Simulation summary

MnCo [P4/mmm], -2% biaxial strain in the (110) plane / DFT-PBE (remark: doubtful: it includes the strain energy of another functional's geometry) / energy relative to the unstrained cell 30.03 meV/atom
Sc4GaN5 [C2/m], +2% biaxial strain in the (100) plane, other dimensions held / DFT-PBE / electron effective mass 0.33 m_e